Computed values

SiO2 on Si(001), Si dangling bond (backed by three Si, a model of the Pb1 centre) near the interface, 0.6 Å into the Si from interface 2, total charge 0, reaction: Si-H → bare Si + H in a nearby bond | r²SCAN + transition-state theory with a kT/h prefactor (remark: one path at one site in one model; the same calculation in HSE06 missed its lab check) | order of magnitude, log10(k/s⁻¹), of the forward rate with zero-point vibrational energy correction at 125 °C -18.3 | order of magnitude, log10(k/s⁻¹), of the forward rate with zero-point vibrational energy correction at 400 °C -5.3 | log10 k_−1 (k_−1 in s⁻¹, reverse step, ZPE-corrected) at 125 °C 5.5 | log10 k_−1 (k_−1 in s⁻¹, reverse step, ZPE-corrected) at 400 °C 8.7
Si3≡C• dangling bond near the SiO2/4H-SiC polar-face interfaces, model 2, 0.8 Å into the 4H-SiC from interface 2, the C face, (000-1), of 4H-SiC against SiO2, total charge 0, reaction: C• + H2 → C-H + H | HISS + transition-state theory with a kT/h prefactor (remark: one path at one site in one model; the same calculation in HSE06 missed its lab check) | order of magnitude, log10(k/s⁻¹), of the forward rate with zero-point vibrational energy correction at 125 °C 7.8 | order of magnitude, log10(k/s⁻¹), of the forward rate with zero-point vibrational energy correction at 400 °C 10.1 | log10 k_−1 (k_−1 in s⁻¹, reverse step, ZPE-corrected) at 125 °C 7.1 | log10 k_−1 (k_−1 in s⁻¹, reverse step, ZPE-corrected) at 400 °C 9.7